Computed values

| crystal | symmetry | case | theory | result |
|---|---|---|---|---|
| Na2AuSb | Cmcm | temperature: 600, bands: hse06, carriers: electrons, doping: 19 | AMSET without the carriers' screening of phonons (r²SCAN's bands fitted to HSE06's, with spin-orbit coupling) | μe (AMSET, 600 K) 89 cm²/(V s); AMSET electron mobility along the second-best axis at 600 K 34 cm²/(V s); relative contribution of polar optical phonons to electron scattering in the pure crystal at 600 K 95 %; polar optical phonon scattering rate of electrons in the pure crystal at 600 K 77.4 per ps; electron mobility at n = 10¹⁹ cm⁻³ and 600 K (AMSET) 80 cm²/(V s); electron conductivity σn at 600 K (10¹⁹ electrons/cm³, AMSET) 128 S/cm |
| V3InO8 | P1, triclinic | - | r²SCAN+U | largest atomic magnetic moment 0.83 Bohr magnetons; magnetization 0.16 T |
| Ni2TcNb5B6 | Amm2, orthorhombic | (311) surface, ISPIN = 1 | DFT (r2SCAN) | specific surface energy 3.05 J m-2 |
| NaTlGa2Te4 | P4/mcc | - | DFT (r2SCAN) | K0 25 GPa |